{"compound": "(001) facet of monoclinic HfO2 hydroxylated to 7.6 bridging OH sites per nm²", "system": "band of the O-H stretch of hydrogen-bonded OH bonded to two Hf (one mode per cell) at the reacting site after the step O-H* + O-MoO2Cl* → (O)2MoO2* + HCl (earlier: MoO2Cl2 binds at O-H and loses Cl as HCl), 1.1 nm² cell", "method": "DFT-PBEsol", "remark": "such values missed their lab check in r2SCAN+rVV10; the product may have lower forms", "vibrational frequency in the harmonic approximation [1/cm]": 2551}
{"compound": "cubic Ir", "space_group": "Fm-3m", "system": "random substitution of iridium by hafnium, 2.9 per 100 lattice sites, atoms at rest, averaged over directions", "method": "PBEsol + Kubo-Greenwood", "remark": "spin-orbit coupling, which is left out, would probably raise it", "ρ_0 [μΩ·cm]": 9.1, "ρ_res/c (c = defect concentration) [μΩ cm per % of sites]": 3.2}
{"compound": "α-cristobalite SiO2(101) with 4.9 single silanols per nm²", "system": "band of the O-H stretch of weakly hydrogen-bonded OH bonded to Si (one mode per cell) at the reacting site before the step Si-O-H* + HfCl4 → Si-O-HfCl3* + HCl (earlier: SiCl4 binds at O-H and loses Cl as HCl, then H2O replaces the grafted group's Cl with OH, releasing HCl (three times)), 1.6 nm² cell", "method": "r2SCAN+rVV10", "remark": "such values missed their lab check in r2SCAN+rVV10", "vibrational frequency in the harmonic approximation [1/cm]": 3757, "harmonic frequency ω of the deuterated analog (D for H) [1/cm]": 2737}
{"compound": "tetragonal MoSi2", "space_group": "I4/mmm", "system": "interstitial fluorine, under 1 bar of F2, if no compound forms", "method": "r2SCAN+rVV10 on rescaled r2SCAN geometries", "remark": "not checked against measurements", "base-10 logarithm of the solid solubility of fluorine at 100 °C in atoms per matrix atom": -36.1, "base-10 logarithm of the solid solubility of fluorine at 400 °C in atoms per matrix atom": -21.8, "base-10 logarithm of the solid solubility of fluorine at 800 °C in atoms per matrix atom": -15.1}
{"compound": "hexagonal 4H-SiC(11-20), initially bare, with Br adsorbed at 7.5 per nm²", "system": "1.07 nm² cell", "method": "r2SCAN+rVV10", "remark": "this method missed its lab check on level shifts", "vacuum-level shift ΔE_vac from the unmodified surface, with the slab-interior potential as reference [eV]": 0.38}
{"compound": "rock-salt MgO", "system": "boron-fluorine pair (B_Mg–F_O), charge -1, spin 1/2, about Cs symmetry, nucleus: Mg with 5 O at 2.02 to 2.42 Å and 1 B at 2.25 Å, 2.25 Å from the atom with the most spin", "method": "hybrid DFT (HSE06)", "remark": "the isotropic part lacks core polarization", "isotropic part of the ²⁵Mg hyperfine tensor [MHz]": -49.7, "axial component b of the ²⁵Mg hyperfine tensor (A_∥ = A_iso + 2b) [MHz]": -2.38}
{"compound": "one Zn atom adsorbed on Si(111) with each topmost Si atom capped by a single Cl", "method": "DFT-PBEsol", "remark": "the same calculation in r2SCAN+rVV10 missed its lab check on metal adatoms", "adsorption energy relative to the free atom (negative = bound) [eV]": -0.048}
{"compound": "Si0.5Ge0.5(100)-(2×1), with one F on each dimer atom", "system": "etch step (*Ge)(*GeF)(*Si)SiF + F2(g) → (*GeF)(*Si)SiF2 + *GeF (F2 breaking the Si-Ge back bond), at the Si that starts bonded to F at 1.59, Si at 2.35, Ge at 2.39 and Ge at 2.47 Å, whose 2.39 Å bond breaks, 1.22 nm² cell", "method": "HSE06-D3(BJ)//r2SCAN+rVV10", "remark": "its k-points omit Γ, so the gap may be too wide; one random arrangement of the alloy", "theoretical band gap of the thin slab before the reaction step, including surface states [eV]": 1.82, "E_HOMO − E_vac of the slab before reaction [eV]": -7.36, "LUMO level of the slab before the etch step (E_vac = 0) [eV]": -5.54, "theoretical thin-slab E_gap incl. surface states after reaction and desorption of any volatile product [eV]": 2.06, "vacuum-referenced energy of the slab's highest occupied state after reaction and desorption of any volatile product [eV]": -7.48, "vacuum-aligned lowest unoccupied level of the product slab, free of gaseous products [eV]": -5.43}